Simulation summary

compound & symmetry & system & method & result \\
\hline
Ta3WCo2 & Fmm2 & +0.75% biaxial strain in the (001) plane & EAM (force field) & energy relative to the unstrained cell 1.606 meV/atom; mean in-plane stress, positive in tension 2.225 GPa \\
NaMg2AlS4 & I-42m & (100) in-plane biaxial strain of +2.4% & PET-OMat-S (machine-learned potential) & energy relative to the unstrained cell 4.570 meV/atom; mean in-plane stress, positive in tension 1.291 GPa \\
AlBN2 & P-4m2 & -4.5% uniaxial strain along [100] & SCAN+rVV10 & energy relative to the unstrained cell 31.64 meV/atom; uniaxial stress, positive in tension -29.12 GPa \\
Na2CdSTe & P3m1 & +3.38% shear, axes [1-100] and [0001] & DFT-PBEsol & energy relative to the unstrained cell 1.340 meV/atom; shear stress 0.497 GPa \\